Li6Np2O7 [#2] / HSE06 / calculated Eg (direct) 3.49 eV
NiHf2N2 [#139] / r2SCAN / avg. Im ε_inter for λ from 800 to 2500 nm 11
Ca3RhSn [Fmmm] / r2SCAN / bandgap calculated with spin–orbit coupling (SOC) 0.00 eV
CuInI3Br [#1] / r2SCAN+rVV10 / heat of formation -0.54 eV atom⁻¹
CaIrPdGe2 [#119] / r2SCAN / heat of formation -0.69 eV atom⁻¹
CsUBS4 [#11] / r2SCAN shifted to the HSE06 gap / long-wavelength refractive index 2.29 / electronic dielectric constant 5.23 / n at 589 nm 2.51 / static electronic birefringence 0.180 / birefringence (λ = 589 nm) 0.334 / direct absorption edge (α = 1 μm⁻¹) 2.14 eV
LiSO3Br [#12] / r2SCAN+rVV10 / main component Vzz of the EFG tensor at Li 0.095 ×10²¹ V/m² / EFG asymmetry (Li) 0.30 / magnitude of CQ(Li) 0.092 MHz / maximum lithium nuclear quadrupole resonance (NQR) frequency 0.046 MHz / main component Vzz of the EFG tensor at S 3.27 ×10²¹ V/m² / EFG asymmetry (S) 0.32
PtAl8 [I4/mmm] / r2SCAN / absorptive part of the interband relative permittivity at 3 eV 15 / absorptive part of the interband relative permittivity at 5 eV 4.7